* Ti4MoWC4 (space group Pm, #6), biaxially strained by +1.5% in the (001) plane: DFT-PBEsol average DOS within approximately ±0.2 eV of the Fermi level 0.437 states/eV per atom, energy relative to the unstrained structure 7.140 meV atom⁻¹, average of the two in-plane principal stresses (tension taken as positive) 6.466 GPa